Simulation summary

Compound	Symmetry	System	Method	Atomic volume [Å³/atom]
MgSc2B6	P6/mmm	-	r2SCAN+SOC	9.9
AlB2N3	P3m1	-0.5% uniaxial strain along [11-20]	optPBE-vdW	7.5
Zn2Mg2S3Te	P3m1	at 6 GPa	SCAN+rVV10	21.2
rubidium hexafluorobromate (RbBrF6)	R-3m	-1.5% (10-10) biaxial strain	TM	15.3